Calculated properties

RPBE on r2SCAN geometries predicts that a vacancy of Ta in amorphous Ta50C25N25 (mean over sites) (remark: not checked against measurements; a learned potential made the glass; sites were chosen for an easy hop of the host's atom) has an energy barrier for a neighboring Ta atom to hop into the vacancy of 1.25 eV.